Computed values

When SnIn2ZnP4 (I-42m) is calculated with r²SCAN, the ion-clamped dielectric constant is 10.1, the ε_ion is 2.67, the refractive index is 3.19, the birefringence is 0.004, the below-bandgap Fresnel reflectance is 0.273 and the electronic polarizability is 34.7 Å³ per formula unit.

We ran r2SCAN+rVV10 on PtP2S6 (C2) (absolute temperature 300 K) and found that its κL is 11 W/(m K), its isotopically pure lattice thermal conductivity is 11 W/(m K), its phonon thermal conductivity for a grain size of 100 nm is 4.9 W/(m K), its lattice thermal diffusivity αL is 6.8 mm²/s, its volumetric specific heat at constant volume is 1.67 MJ/(m³ K) and its specific-heat-weighted anharmonic phonon linewidth in percent of frequency is 0.62.